Formula & Space group & Method & Result \\
\hline
orthorhombic TiAu4Al & No. 65 & r²SCAN & ε_2 at 3 eV excluding the intraband (Drude) term 20; ε_2 at 5 eV excluding the intraband (Drude) term 9.5 \\
orthorhombic Y2CuAg & No. 38 & r²SCAN & ε_2 at 0.5 eV excluding the intraband (Drude) term 71; ε_2 at 0.75 eV excluding the intraband (Drude) term 51; ε_2 at 1 eV excluding the intraband (Drude) term 35; ε_2 at 1.25 eV excluding the intraband (Drude) term 31; ε_2 at 1.5 eV excluding the intraband (Drude) term 21; ε_2 at 2 eV excluding the intraband (Drude) term 10 \\